| Formula | System | Theory | Remark | Zr 3d5/2 CLS relative to the substrate component [eV] | Initial-state Zr 3d5/2 chemical shift referenced to the substrate signal [eV] | Final-state component of the Zr 3d5/2 CLS (referenced to the substrate line) [eV] |
|---|---|---|---|---|---|---|
| monoclinic ZrO2(-111) hydroxylated to 4.5 bridged OH groups/nm² | surface Zr atom (bonded to 6 O, and to S of the adsorbate; 1.6 Å below the adsorbate-free surface's top heavy atom) beside intact adsorbed HexSH, coverage 0.75 per nm² | r2SCAN ΔSCF on r2SCAN+rVV10 geometries | its lab check passed, but had no case like this; at best metastable, as a reacted form is lower; less sure for a transition metal in a compound | -0.29 | -0.33 | 0.04 |